First-principles data

SbSeS (space group Cm) by DFT-LDA (remark: doubtful: it includes the strain energy of another functional's geometry) -> energy of mixing from SbSe2 and SbS2 in the C2/m structure 10.38 meV/atom